CrAsS4 (space group C2/m, no. 12) (initialized in form 2 of C2/m) was studied in LDA, where its magnetic moment equals 0.35 μB/atom.
Within PBEsol, SrBi3Fe3TiO12 (space group R3, no. 146) is found to have a magnetic moment of 0.55 μB/atom.
LaFe4Al8 (space group I4/mmm, no. 139) (biaxial ε∥ = -2.25%, (001) plane) was studied in PBEsol, where its magnetic moment equals 0.40 μB/atom.
Within r²SCAN+D3(BJ), VW3S2Se6 (space group P-6m2, no. 187) is found to have a magnetic moment of 0.08 μB/atom.
CoPtAs (space group F-43m, no. 216) was studied in rSCAN, where its magnetic moment equals 0.33 μB/atom.
KMnBiCl6 (space group P312, no. 149) (AFM, alternating (10-11) planes) was studied in PBEsol, where its magnetic moment equals 0.00 μB/atom.
Nb8Co4SnSb3 (space group Cm, no. 8) (lattice parameters set to Hf8Co4SnSb3 values) was studied in PBEsol, where its magnetic moment equals 0.21 μB/atom.
Co3Pt2 (space group P-3m1, no. 164) (biaxial ε∥ = -0.75%, (0001) plane) was studied in rSCAN, where its magnetic moment equals 1.14 μB/atom.
Ti2Ag (space group Cmmm, no. 65) was studied in LDA, where its magnetic moment equals 0.00 μB/atom.
Within LDA, V3Zn (space group Pm-3m, no. 221) (AFM, alternating (111) planes) (remark: doubtful) is found to have a magnetic moment of 0.00 μB/atom.
Mn4FeRu3Ni4Ga4 (space group P-43m) was studied in r2SCAN, where its magnetic moment equals 1.03 μB/atom.
Within N12, PuCo3 (space group R-3m, no. 166) is found to have a magnetic moment of 0.25 μB/atom.
Within HSE06, BaCo2F6 (space group P-31m) is found to have a magnetic moment of 0.67 μB/atom.
TaCo6Cu (space group P4/mmm, no. 123) (+3% uniaxial strain parallel to [001]) was studied in r2SCAN, where its magnetic moment equals 0.95 μB/atom.
gadolinium disulfide (space group P21/c, no. 14) was studied in r2SCAN, where its magnetic moment equals 2.33 μB/atom.
Within optPBE-vdW, Ba2LaRuO6 (space group R-3, no. 148) is found to have a magnetic moment of 0.30 μB/atom.
FeSnAl (space group I4mm) was studied in WC, where its magnetic moment equals 0.33 μB/atom.
Within PBEsol, UFeGa5 (space group P4/mmm, no. 123) is found to have a magnetic moment of 0.16 μB/atom.
Cu3As2O8 (space group P-1, no. 2) (-2.25% uniaxial strain parallel to [100]) was studied in HSE06 (remark: not the ground state), where its magnetic moment equals 0.23 μB/atom.
NiFe2Se4 (space group C2/m, no. 12) (biaxial ε∥ = -2.25%, (001) plane) was studied in LDA+SOC, where its magnetic moment equals 0.46 μB/atom.
Within r2SCAN, Ta5VAu2 (space group P-4m2, no. 115) is found to have a magnetic moment of 0.27 μB/atom.
Mn3FeB3C (space group Pm, no. 6) (biaxial ε∥ = +1.6%, (001) plane) was studied in r2SCAN, where its magnetic moment equals 1.07 μB/atom.
Ba2IrScO6 (space group I4/mmm) was studied in HSE06, where its magnetic moment equals 0.20 μB/atom.
Co6NiSn2Si2 (space group P3m1) was studied in r2SCAN, where its magnetic moment equals 0.56 μB/atom.